Simulation summary

With MS-PBEl, we obtain for Mg2Fe2Ge2N [C2/m, monoclinic] a calculated Eg of 0.00 eV. With GLLB-SC, we obtain for Al3N2As [Cmc21] (+2.25% biaxial strain in the (001) plane, other dimensions held) a calculated Eg of 3.43 eV. Calculations on Zr4HfTaMo2C8 [C2/m, monoclinic] with PBEsol+DMFT yield a long-time d-shell moment in the paramagnet (maximum over sites) of 0.148 μ_B, a maximum instantaneous local moment of a d shell of 1.744 μ_B and a quasiparticle mass enhancement factor m*/mb of 1.065. With TM, we obtain for titanium manganese fluoride (Ti2MnF9) [P-3m1, trigonal] a calculated Eg of 0.00 eV. With DFT (LDA), we obtain for MnZrF6 [R-3] a maximum site-projected spin moment of 4.464 μ_B. With MACE-MPA-0 (machine-learned potential), we obtain for Pb2Cd6Se7S [Cm, monoclinic] (remark: without LO-TO splitting) a top zone-centre optical mode of 209 cm⁻¹. Calculations on A15 tantalum metal with hybrid DFT (HSE06) yield a density of states within about 0.2 eV of the Fermi energy of 0.334 states/eV per atom. With DFT (r2SCAN), we obtain for SrAuSn2Ge [I4mm] an atomic volume of 25.5 Å^3/atom. With DFT (r2SCAN), we obtain for cubic Laves phase uranium dialuminide (uniaxial strain ∥ [001]: +3%, transverse dimensions constant) a calculated Eg of 0.00 eV. Experiment gives unstrained UAl2 (Fd-3m) a band gap of 0 eV (a metal, no gap). With LMBJ, we obtain for Cd3BeS2Te2 [Pmm2, orthorhombic] (remark: doubtful) a direction-averaged hole mass mh (harmonic mean) of 0.418 m_0. With HSE06+D3, we obtain for Hf4O4TeS3 [Pmm2, orthorhombic] (remark: doubtful: the cells may differ in a second way, such as a distortion that only some of them made, so their differences needn't come from the stated change) a total energy with respect to the I4mm configuration with 57% unlike-atom pairs of 26.55 meV per atom. Calculations on lead mercury sulfide (PbHgS2) [R-3m, rhombohedral] (at a pressure of 1.5 GPa) with PBEsol+D3(BJ) yield a calculated Eg of 0.00 eV. Calculations on the Zr-Fe-Al compound ZrFe4Al8 [I4/mmm, tetragonal] (at a pressure of 5 GPa) with MACE-MPA-0 (machine-learned potential) yield a compression modulus of 152 GPa. With DFT-PBEsol, we obtain for the Nb-Mg-Pd compound Nb6MgPd3 [Amm2, orthorhombic] a lowest optical phonon frequency at Γ (imaginary shown as negative) of 45.50 cm⁻¹. With DFT (r2SCAN), we obtain for K2CdSnI6 [R3] an electron effective mass m* of 0.36 m_0. Calculations on the Pd-Ag compound Pd4Ag [R-3m, rhombohedral] with EAM (force field) yield an atomic volume of 15.1 Å^3/atom. Calculations on Ag7Ga [Fmmm] with TPSS yield a density of states within about 0.2 eV of the Fermi energy of 0.281 states/eV per atom. Calculations on La6GeBi2 [Amm2, orthorhombic] with SevenNet-0 (machine-learned potential) (remark: doubtful) yield a lowest optical phonon frequency at Γ (imaginary shown as negative) of 27.87 cm⁻¹. With DFT (r2SCAN), we obtain for Sc2HfNiCu2Al3 [Amm2] (+3.6% biaxial strain in the (001) plane) a largest Ni–ligand distance in the first coordination shell of 2.827 Å and a lattice strain Δd/d0 of the (001) planes of -3.140 %. With DFT-PBEsol, we obtain for Zn3PdGa2Al3 [P-62m] a formation energy from the elements of -0.15 eV/atom. With r2SCAN+D3(BJ), we obtain for C7H9NO2S [P1] (+1.5% biaxial strain in the (100) plane, other dimensions held) an average distance from each atom to its closest neighbor of 1.160 Å, a smallest first-neighbour distance of carbon of 1.081 Å and a largest C–ligand distance in the first coordination shell of 1.498 Å. Calculations on rubidium potassium copper arsenide (RbK2Cu3As2) [R-3m, rhombohedral] with hybrid DFT (HSE06) yield a C33 of 45.88 GPa, a C44 of 16.45 GPa, an isotropic Poisson ratio (VRH) of 0.282, a speed of sound (longitudinal, polycrystalline) of 3.189 km/s, an aggregate shear-wave velocity VS of 1.757 km/s and an elastic-constant Debye temperature TD of 196.9 K. Calculations on BeCdSiO4 [I-4, tetragonal] (in the unit cell of BeCdGeO4) with DFT (r2SCAN) yield an electron effective mass m* of 0.43 m_0. Calculations on the Y-Co-Ni-Sn compound Y4CoNi3Sn2 [Cm, monoclinic] with DFT (LDA) yield a density of states within about 0.2 eV of the Fermi energy of 0.688 states/eV per atom. With PET-MAD-S 1.6 (machine-learned potential), we obtain for HfInSn [Cmcm] a compression modulus of 84 GPa. With DFT (LDA), we obtain for Co2B [I4/mcm] (spins alternating (001) planes) (remark: doubtful: it includes the strain energy of another functional's geometry) a relative energy (reference: run with ferromagnetic initial moments) of 30.37 meV per Co atom. Calculations on Cs5AuAsP [R-3m, rhombohedral] (ordering with R-3m symmetry, 0% of pairs unlike) with SevenNet-0 (machine-learned potential) yield a configurational energy (R3m ordering taken as zero) of 8.332 meV per atom. With DFT-PBEsol, we obtain for cubic antiperovskite Sr3SiO [Pm-3m, cubic] (remark: without LO-TO splitting) a top zone-centre optical mode of 286 cm⁻¹. With MN15, we obtain for 3R-WS2 [R3m] (+4.5% shear strain between [1-100] and [11-20]) a calculated smallest direct gap of 3.865 eV. Measurements on unstrained WS2 (3R, R3m) find a smallest direct gap of 2.06 eV (77 K, A exciton transition energy, exciton binding not added). With hybrid DFT (HSE06), we obtain for Na2SiSe3 [Cmc21] an atomic volume of 27.9 Å^3/atom. With DFT (r2SCAN), we obtain for Zr3Ti3CoSeS [P-6, hexagonal] a density of states within about 0.2 eV of the Fermi energy of 0.634 states/eV per atom, an isotropic shear modulus μ (Hill approximation) of 81.09 GPa, a Hill-averaged Young's modulus of 204.9 GPa, a C11 of 235.1 GPa, a C12 of 87.66 GPa and a C13 of 104.0 GPa. With hybrid DFT (HSE06), we obtain for calcium selenide (CaSe2) [C2/c, monoclinic] a calculated smallest direct gap of 1.195 eV.